First-principles data

- Nb_W in free-standing monolayer Janus 2H-WSSe: HSE06 hybrid DFT most stable charge with Fermi level in mid gap -1 e, highest stable charge 0.00 e, lowest stable charge -1 e
- vacancy of S in free-standing monolayer PdS2 (pentagonal): r2SCAN+rVV10 most stable charge with Fermi level in mid gap 0.00 e
- Si_B–V_N complex in free-standing monolayer h-BN: HSE06 hybrid DFT most stable charge with Fermi level in mid gap 0.00 e, highest stable charge 1 e, lowest stable charge -1 e
- N on S's site in free-standing monolayer GeS (puckered): HSE06 hybrid DFT most stable charge with Fermi level in mid gap -1 e, highest stable charge 1 e, lowest stable charge -1 e
- Se-site N2 substitutional in a freestanding trigonal-prismatic (2H) WSe2 monolayer: rev-vdW-DF2 most stable charge with Fermi level in mid gap 0.00 e
- an adatom of Se on free-standing monolayer GaSe: r2SCAN+rVV10 most stable charge with Fermi level in mid gap 0.00 e
- P adatom on a freestanding 2H-WS2 monolayer: r2SCAN+rVV10 most stable charge with Fermi level in mid gap 0.00 e
- MoS2 (2H, freestanding monolayer, 4% biaxial tension) with Mo in place of one S atom: dielectric-dependent range-separated hybrid r2SCAN most stable charge with Fermi level in mid gap 0.00 e, highest stable charge 1 e, lowest stable charge -1 e
- Mo atom at an interstitial site inside a suspended 2H-MoSe2 monolayer: r2SCAN+rVV10 most stable charge with Fermi level in mid gap 0.00 e
- pair of adjacent Se vacancies in the same plane of a freestanding puckered SnSe monolayer: dielectric-dependent range-separated hybrid r2SCAN most stable charge with Fermi level in mid gap 0.00 e, highest stable charge 2 e, lowest stable charge -2 e
- (O2)_Te in free-standing monolayer 2H-MoTe2: rev-vdW-DF2 most stable charge with Fermi level in mid gap 0.00 e
- O-site Sn in free-standing SnO single layer: dielectric-dependent range-separated hybrid r2SCAN (remark: a further charge may be stable) most stable charge with Fermi level in mid gap 0.00 e, highest stable charge 2 e, lowest stable charge -2 e
- O adatom on free-standing monolayer SnS (puckered): HSE06 hybrid DFT most stable charge with Fermi level in mid gap 0.00 e, highest stable charge 2 e, lowest stable charge -2 e
- an adatom of K on free-standing monolayer 1T-SnS2: rev-vdW-DF2 most stable charge with Fermi level in mid gap 1 e
- S_Se in free-standing monolayer 1T-SnSe2: dielectric-dependent range-separated hybrid r2SCAN most stable charge with Fermi level in mid gap 0.00 e, only stable charge 0.00 e
- H adatom on a freestanding 2H-WTe2 monolayer: rev-vdW-DF2 most stable charge with Fermi level in mid gap 1 e